Si$_3$N$_4$(0001) (β phase, NH$_2$: 6.0 nm⁻², NH: 6.0 nm⁻²), I atom (bonded to Ti; accepting an H bond from N; one of 4 alike) of intact adsorbed TiI4, at a coverage of 0.67/nm² | r2SCAN+rVV10 (remark: a bond of the surface opens) | I-Ti bond distance: 2.69 Å | H-bond distance as acceptor, measured to the H on the donor N: 2.66 Å | z coordinate relative to the highest non-hydrogen atom of the slab without adsorbate: 3.1 Å
amorphous SiO$_2$ with 4.1 OH per 100 Å² of surface, trimethylaluminium adsorbed on a full inhibitor layer of (dimethylamino)trimethylsilane (bound by SiMe3(NMe2) + H* → SiC3H9* + C2H7N; 2.8 per nm²), 1.45 nm² surface unit cell | HSE06-D3(BJ)//r2SCAN+rVV10 (remark: not checked against measurements; one patch of a glass that a learned potential made; the slab has a lower form) | adsorption energy for molecular (undissociated) adsorption, negative if favorable: -0.61 eV